Calculated properties

Q: What does RPBE give for Si6GeC3Sn2 (space group Cm) (remark: doubtful: it includes the strain energy of another functional's geometry)?
A: The formation energy referenced to the Cm phases of Si3Ge2Sn and Si3C2Sn is -74.48 meV per atom.

Task: estimate the PET-OMat-S (machine-learned potential) result for Si3GeCSn (space group Cm) (remark: doubtful: the cell and its end members may not have kept one structure).
Answer: formation energy referenced to the Cm phases of Si3Ge2Sn and Si3C2Sn 36.55 meV per atom

Q: What does DFT (PBE) give for Si6Ge3CSn2 (space group P1) (remark: doubtful: it includes the strain energy of another functional's geometry)?
A: The formation energy referenced to the Cm phases of Si3Ge2Sn and Si3C2Sn is 50.04 meV per atom.